Calculated properties

Al1 Cu2 In1 S4 [I-4]
functional: Boltzmann equation in r2SCAN
off-diagonal share of the lattice thermal conductivity at 300 K from r2SCAN Boltzmann transport: 2.05 %
κph anisotropy ratio (max/min, 300 K, r2SCAN-BTE): 1.10
lattice contribution to the thermal conductivity along the least conducting axis at 300 K, calculated by solving the BTE with the r²SCAN functional: 5.88 W/m-K
mean ratio of phonon line width to phonon frequency at 300 K (DFT-BTE, r2SCAN): 3.58 %
orientation-averaged phonon thermal conductivity at 300 K from r²SCAN Boltzmann transport calculations: 6.29 W/m-K

O6 Sn2 Zr1 [P-31m]
functional: Boltzmann equation in r2SCAN
off-diagonal share of the lattice thermal conductivity at 300 K from r2SCAN Boltzmann transport: 1.83 %
κph anisotropy ratio (max/min, 300 K, r2SCAN-BTE): 1.13
lattice contribution to the thermal conductivity along the least conducting axis at 300 K, calculated by solving the BTE with the r²SCAN functional: 15.59 W/m-K
mean ratio of phonon line width to phonon frequency at 300 K (DFT-BTE, r2SCAN): 1.13 %
average lattice thermal conductivity at 300 K (r2SCAN): 17.0 W/m-K

In6 O12 W1 [R-3]
functional: Boltzmann equation in r2SCAN
off-diagonal share of the lattice thermal conductivity at 300 K from r2SCAN Boltzmann transport: 20.00 %
κph anisotropy ratio (max/min, 300 K, r2SCAN-BTE): 1.30
lattice contribution to the thermal conductivity along the least conducting axis at 300 K, calculated by solving the BTE with the r²SCAN functional: 3.10 W/m-K
mean ratio of phonon line width to phonon frequency at 300 K (DFT-BTE, r2SCAN): 4.00 %
average lattice thermal conductivity at 300 K (r2SCAN): 3.41 W/m-K

Be1 Hg2 Te3 [Cmc21]
functional: Boltzmann equation in r2SCAN+rVV10
off-diagonal share of the lattice thermal conductivity at 300 K from r2SCAN Boltzmann transport: 11.65 %
κph anisotropy ratio (max/min, 300 K, r2SCAN-BTE): 1.23
lattice contribution to the thermal conductivity along the least conducting axis at 300 K, calculated by solving the BTE with the r²SCAN functional: 0.64 W/m-K
mean ratio of phonon line width to phonon frequency at 300 K (DFT-BTE, r2SCAN): 4.61 %
direction-averaged lattice thermal conductivity κL at 300 K from dispersion-corrected r2SCAN: 0.716 W/m-K

Ag1 Al3 As2 Te2 [P-4m2]
functional: Boltzmann equation in r2SCAN
off-diagonal share of the lattice thermal conductivity at 300 K from r2SCAN Boltzmann transport: 3.41 %
κph anisotropy ratio (max/min, 300 K, r2SCAN-BTE): 3.00
lattice contribution to the thermal conductivity along the least conducting axis at 300 K, calculated by solving the BTE with the r²SCAN functional: 1.19 W/m-K
mean ratio of phonon line width to phonon frequency at 300 K (DFT-BTE, r2SCAN): 1.90 %
average lattice thermal conductivity at 300 K (r2SCAN): 2.77 W/m-K

O2 Zr1 [Pca21]
functional: Boltzmann equation in r2SCAN
off-diagonal share of the lattice thermal conductivity at 300 K from r2SCAN Boltzmann transport: 5.63 %
κph anisotropy ratio (max/min, 300 K, r2SCAN-BTE): 1.25
lattice contribution to the thermal conductivity along the least conducting axis at 300 K, calculated by solving the BTE with the r²SCAN functional: 7.78 W/m-K
mean relative phonon linewidth at 300 K (r2SCAN): 1.9 %
orientation-averaged phonon thermal conductivity at 300 K from r²SCAN Boltzmann transport calculations: 8.57 W/m-K
experiment: O2 Zr1 (cubic, Fm-3m): thermal conductivity 2 W/(m K) (ceramic)

Cu1 Ge1 Se7 Y3 [P63]
functional: Boltzmann equation in r2SCAN+rVV10
off-diagonal share of the lattice thermal conductivity at 300 K from r2SCAN Boltzmann transport: 15.91 %
κph anisotropy ratio (max/min, 300 K, r2SCAN-BTE): 1.03
lattice contribution to the thermal conductivity along the least conducting axis at 300 K, calculated by solving the BTE with the r²SCAN functional: 1.48 W/m-K
mean ratio of phonon line width to phonon frequency at 300 K (DFT-BTE, r2SCAN): 2.72 %
orientation-averaged phonon thermal conductivity at 300 K from r²SCAN Boltzmann transport calculations: 1.51 W/m-K

Cs1 Te4 Y1 [P4/nbm]
functional: Boltzmann equation in r2SCAN+rVV10
off-diagonal share of the lattice thermal conductivity at 300 K from r2SCAN Boltzmann transport: 8.45 %
κph anisotropy ratio (max/min, 300 K, r2SCAN-BTE): 2.32
lattice contribution to the thermal conductivity along the least conducting axis at 300 K, calculated by solving the BTE with the r²SCAN functional: 0.62 W/m-K
mean ratio of phonon line width to phonon frequency at 300 K (DFT-BTE, r2SCAN): 2.46 %
direction-averaged lattice thermal conductivity κL at 300 K from dispersion-corrected r2SCAN: 1.17 W/m-K

LaI2Br [Cmcm]
functional: Boltzmann equation in r2SCAN+rVV10
off-diagonal share of the lattice thermal conductivity at 300 K from r2SCAN Boltzmann transport: 4.87 %
κph anisotropy ratio (max/min, 300 K, r2SCAN-BTE): 4.01
lattice thermal conductivity along the least conductive direction at 300 K (dispersion-corrected r2SCAN): 0.618 W/m-K
mean phonon Γ/ω (r2SCAN+vdW, 300 K): 2.2 %
orientation-averaged phonon thermal conductivity at 300 K from r²SCAN Boltzmann transport calculations: 1.81 W/m-K

ZnGa2GeN4 [I-42m]
functional: Boltzmann equation in r2SCAN
off-diagonal share of the lattice thermal conductivity at 300 K from r2SCAN Boltzmann transport: 0.22 %
κph anisotropy ratio (max/min, 300 K, r2SCAN-BTE): 1.05
lattice contribution to the thermal conductivity along the least conducting axis at 300 K, calculated by solving the BTE with the r²SCAN functional: 84.70 W/m-K
mean relative phonon linewidth at 300 K (r2SCAN): 0.4 %
average lattice thermal conductivity at 300 K (r2SCAN): 86.0 W/m-K

CdGa4As4S [R3m]
functional: Boltzmann equation in r2SCAN
off-diagonal share of the lattice thermal conductivity at 300 K from r2SCAN Boltzmann transport: 0.70 %
κph anisotropy ratio (max/min, 300 K, r2SCAN-BTE): 2.05
lattice contribution to the thermal conductivity along the least conducting axis at 300 K, calculated by solving the BTE with the r²SCAN functional: 9.46 W/m-K
mean ratio of phonon line width to phonon frequency at 300 K (DFT-BTE, r2SCAN): 0.68 %
average lattice thermal conductivity at 300 K (r2SCAN): 16.06 W/m-K

Ca1 O3 Sn1 [R-3]
functional: Boltzmann equation in r2SCAN
off-diagonal share of the lattice thermal conductivity at 300 K from r2SCAN Boltzmann transport: 2.30 %
κph anisotropy ratio (max/min, 300 K, r2SCAN-BTE): 1.45
lowest directional κL at 300 K (r2SCAN): 9.50 W/m-K
mean ratio of phonon line width to phonon frequency at 300 K (DFT-BTE, r2SCAN): 1.48 %
orientation-averaged phonon thermal conductivity at 300 K from r²SCAN Boltzmann transport calculations: 12.39 W/m-K
experiment: Ca1 O3 Sn1 (Pnma): thermal conductivity 0.0327 W/(cm K) (ceramic, 318.7 K, sample density 5.08 g/cm3, water absorption 0.57%, longitudinal heat flow)